DFT results

RPBE run on Ru GB diffusion in fcc Ir (along the Σ7 (321)[1̄11] symmetric tilt GB) (remark: the same calculation in r2SCAN missed its lab check) finished: Ru_Ir–V_Ir pair migration barrier along [1̄11] = 1.36 eV, Ru_Ir–V_Ir pair migration barrier along [14̄5] = 1.39 eV